compound & method & remark & free energy of adsorption with harmonic vibrational contributions at 200 °C and 10 Pa [eV] & free energy of adsorption with harmonic vibrational contributions at 300 °C and 10 Pa [eV] & free energy of adsorption with harmonic vibrational contributions at 400 °C and 10 Pa [eV] \\
\hline
HN(CH₃)₂* on Si-terminated TiSi(210) (cell axes b < c < a) & optB88-vdW//rev-vdW-DF2 & the same calculation in rev-vdW-DF2 missed its lab check on binding energies & -0.16 & 0.09 & 0.35 \\
SiF₃N(CH₃)₂ surface species on an MoSi₂(112) slab (tetragonal, Si-terminated) & optB88-vdW//rev-vdW-DF2 & the same calculation in rev-vdW-DF2 missed its lab check on binding energies & 0.51 & 0.79 & 1.07 \\
CH₂CO adsorbed on the (111) facet of CoSi₂ with Si as the terminating layer & optB88-vdW//rev-vdW-DF2 & the same calculation in rev-vdW-DF2 missed its lab check on binding energies & -0.23 & 0.05 & 0.33 \\
Al(EtCp)Cl2 adsorbed on Al/Ni-terminated NiAl(110) & r2SCAN+rVV10//rev-vdW-DF2 & the same calculation in rev-vdW-DF2 missed its lab check on binding energies & -0.42 & -0.15 & 0.12 \\
Al(N(CH₃)₂)F₂* on Al/Co-terminated CoAl(110) & RPBE//rev-vdW-DF2 & the same calculation in rev-vdW-DF2 missed its lab check on binding energies & 0.31 & 0.60 & 0.88 \\
CO₂ adsorbate on the Al/Sc-terminated Al₃Sc(111) facet & rev-vdW-DF2 & this method missed its lab check on binding energies & -0.02 & 0.24 & 0.49 \\
N(CH3)3 adsorbed on Rh(111) & rev-vdW-DF2 & this method missed its lab check on binding energies & -0.04 & 0.22 & 0.47 \\
SiH₃Cl(ads) on the mixed Si–Ti termination of C54-TiSi₂(131) (unit cell edges a < b < c) & optB88-vdW//rev-vdW-DF2 & the same calculation in rev-vdW-DF2 missed its lab check on binding energies; some starts fell apart, so it may be short-lived & -0.31 & -0.07 & 0.18 \\
HN(CH₃)₂ adsorbed on the Co(0001) surface & rev-vdW-DF2 & this method missed its lab check on binding energies & 0.19 & 0.44 & 0.69 \\
AlF3 adsorbed on Al-terminated Al3Ti(110) & rev-vdW-DF2 & this method missed its lab check on binding energies & -0.89 & -0.63 & -0.39 \\
Si(CH₃)₃(N(C(CH₃)(NCH₃))(CH₃)) on Ir(111) & rev-vdW-DF2 & this method missed its lab check on binding energies & -0.20 & 0.17 & 0.54 \\
C₂H₂ adsorbed on the Pt(111) surface & rev-vdW-DF2 & this method missed its lab check on binding energies & -1.42 & -1.16 & -0.90 \\
Si3H8 adsorbed on Ni-terminated δ-Ni2Si(100) (axes b < a < c) & r2SCAN+rVV10//rev-vdW-DF2 & the same calculation in rev-vdW-DF2 missed its lab check on binding energies; an adsorbate has partly split & -2.52 & -2.22 & -1.92 \\
CH₃Cl adsorbate on the Si/Ti-terminated Ti₅Si₃(0001) facet & rev-vdW-DF2 & this method missed its lab check on binding energies; the program warned about an electronic state; some starts fell apart, so it may be short-lived & 0.34 & 0.56 & 0.78 \\
NbBr₄ adsorbed on the (101̄2) facet of NbSi₂ with Si as the terminating layer & rev-vdW-DF2 & this method missed its lab check on binding energies & -1.87 & -1.57 & -1.28 \\
C₂H₆ adsorbed on the Mo(110) surface & rev-vdW-DF2 & this method missed its lab check on binding energies & 0.70 & 0.89 & 1.08 \\
CH₂CHCCH adspecies on the Al termination of CuAl₂(001) (theta phase) & optB88-vdW//rev-vdW-DF2 & the same calculation in rev-vdW-DF2 missed its lab check on binding energies & -1.28 & -0.98 & -0.68 \\
MoBr4 adsorbed on Si-terminated Mo3Si(110) & r2SCAN+rVV10//rev-vdW-DF2 & the same calculation in rev-vdW-DF2 missed its lab check on binding energies & -1.84 & -1.54 & -1.25 \\
CO adsorption on Ru/Si-terminated CsCl-type RuSi(110) & RPBE//rev-vdW-DF2 & the same calculation in rev-vdW-DF2 missed its lab check on binding energies & -0.24 & -0.01 & 0.22 \\
SiF4 adsorbed on Ni/Si-terminated NiSi(010) (axes b < a < c) & rev-vdW-DF2 & this method missed its lab check on binding energies & 0.88 & 1.08 & 1.29 \\
SiH₂I₂ on the Si-terminated IrSi(011) surface (axes b < a < c) & rev-vdW-DF2 & this method missed its lab check on binding energies; some starts fell apart, so it may be short-lived & 0.52 & 0.77 & 1.02 \\
SiH₂F₂ adsorbate on the Co/Si-terminated CoSi(100) facet & r2SCAN+rVV10//rev-vdW-DF2 & the same calculation in rev-vdW-DF2 missed its lab check on binding energies; some starts fell apart, so it may be short-lived; the slab's lower magnetic state isn't used & -0.25 & -0.01 & 0.23 \\
c-C(CH₂CH₃)CH₂CH₂CH₂CH/Ru(101̄1) & r2SCAN+rVV10//rev-vdW-DF2 & the same calculation in rev-vdW-DF2 missed its lab check on binding energies & -0.74 & -0.45 & -0.17 \\
CH₃CHCH₂ adsorbed on the Cu(111) surface & r2SCAN+rVV10//rev-vdW-DF2 & the same calculation in rev-vdW-DF2 missed its lab check on binding energies & 0.53 & 0.77 & 1.00 \\